1. (101) surface of α-cristobalite SiO2 with 4.9 Q³ silanols/nm², band of the symmetric Ru-C stretch of CH bonded to two C and Ru (one mode per cell) at the reacting site before the step O-Ru(C5H5)* + HCOOH → O-Ru(O2CH)* + CpH (earlier: RuCp2 binds at O-H and loses Cp as CpH), 1.6 nm² cell: DFT (PBEsol) (remark: not checked against measurements; less sure, as it couples to atoms that were held; rough, from few k-points) I_IR per cell (in-plane, x + y) 8.0 km/mol
2. β-Si3N4(0001) with 6.0 NH2/nm² and 6.0 NH/nm², band of the torsion of CH3 bonded to C (one mode per cell) at the reacting site after the step N-H* + Mo(NtBu)2(NMe2)2 → N-Mo(NtBu)2(NMe2)* + HNMe2, 1.5 nm² cell: DFT (PBEsol) (remark: not checked against measurements; the product may have lower forms) IR intensity per cell from the dynamic dipole normal to the surface 0.0 km/mol
3. amorphous InGaZnO4 surface carrying 6.9 × 10¹⁴ OH/cm², band of the antisymmetric deformation of SiH3 bonded to O (one mode per cell) at the reacting site before the step O-H* + O-SiH3* → (O)2SiH2* + H2 (earlier: SiH3(NiPr2) binds at O-H and loses NiPr2 as HNiPr2), 1.2 nm² cell: DFT (PBEsol) (remark: not checked against measurements; one small patch, and a learned potential made the glass) IR intensity per cell from the dynamic dipole normal to the surface 0.0 km/mol
4. hydroxylated m-HfO2(-111) surface (OH coverage: 2.3 nm⁻² terminal, 2.3 nm⁻² bridging), band of the skeletal bend at Hf bonded to five O (mixed with the Hf-O stretch of O bonded to C and two Hf; 2 modes per cell) at the reacting site after the step O-H* + Hf(OMe)4 → O-Hf(OMe)3* + MeOH, 1.3 nm² cell: rev-vdW-DF2 (remark: not checked against measurements; the product may have lower forms; less sure, as it couples to atoms that were held) IR intensity per cell from the dynamic dipole normal to the surface 15 km/mol
5. otherwise unpassivated Si(001)-2×1 surface, band of the Si-H stretch of SiH bonded to Ge and two Si (one mode per cell) at the reacting site after the step SiH2* → SiH* + H* (bridging neighbouring atoms of two dimers in one row (Ge and Ge)), 2.4 nm² cell: r²SCAN+rVV10 (remark: not checked against measurements; the product may have lower forms) IR intensity per cell from the dynamic dipole normal to the surface 10 km/mol
6. bare ruthenium (0001) substrate, band of the bend of CH bonded to two C and Co (mixed with the C-C stretch of CH bonded to two C and Co; the highest in wavenumber of 6 such; 2 modes per cell) at the reacting site after the step CoCp(CO)2 → Co(C5H5)(CO)* + CO*, 1.0 nm² cell: DFT (PBEsol) (remark: not checked against measurements; the product may have lower forms) IR intensity per cell from the dynamic dipole normal to the surface 0.3 km/mol